Computed values

Crystal	System	Functional	Remark	Energy relative to the monoclinic film [meV per formula unit]
La-substituted polar orthorhombic Hf0.5Zr0.5O2 with La on 12.5% of cation sites and 3.12% of the O sites vacant to compensate it	clamped to the polar phase's (001) plane at -2% biaxial strain, in its own lowest orientation, one quasi-random Hf14Zr14La4O62 cell	DFT (LDA)	not checked against measurements	-40.6
antipolar orthorhombic (Pbca) ZrO2 with La on 12.5% of the cation sites and compensating vacancies on 3.12% of the O sites	clamped to the polar phase's (111) plane at +2% biaxial strain, in its own lowest orientation, one quasi-random Zr28La4O62 cell	r2SCAN+rVV10	not checked against measurements	-25.7
La-doped, O-deficient tetragonal ZrO2 (P42/nmc) with La on 6.25% of cation sites and compensating vacancies on 1.56% of O sites	clamped to the polar phase's (111) plane at +3% biaxial strain, in its own lowest orientation, one quasi-random Zr30La2O63 cell	DFT (LDA)	the same calculation in r2SCAN+rVV10 missed its lab check; the tetragonal cell is distorted, and is tetragonal only on average	10.6
(Al, Ta)-codoped t-Hf0.5Zr0.5O2 (P42/nmc) with dopants on 6.25% and 6.25% of cation sites, respectively	clamped to the polar phase's (001) plane at +2% biaxial strain, in its own lowest orientation, one quasi-random Hf14Zr14Al2Ta2O64 cell	r2SCAN+rVV10	this method missed its lab check; the tetragonal cell is distorted, and is tetragonal only on average	71.0